Crystal	Case	Method	Remark	Result
PtS₂ monolayer supported on a polar α-In₂Se₃-like Ga₂Te₃ monolayer	2×2 on √3×√3, rotated 30°, strain on the polar layer, value with P pointing at PtS₂ minus value with P pointing away from it	r²SCAN+rVV10	not checked against measurements; rough, as the gap is nearly or fully closed	change in energy 0.76 meV/Å²; change in the electrostatic potential step (vacuum above minus below) 1.681 V; change in the mean electrostatic potential at PtS2's atoms relative to the polar layer's 0.803 V
PtS₂ monolayer supported on a polar α-In₂Se₃-like Al₂Te₃ monolayer	2×2 on √3×√3, rotated 30°, strain on the polar layer, value with P pointing at PtS₂ minus value with P pointing away from it	HSE06-D3(BJ) on r²SCAN+rVV10 geometries	not checked against measurements	change in energy 1.01 meV/Å²; change in the electrostatic potential step (vacuum above minus below) 2.854 V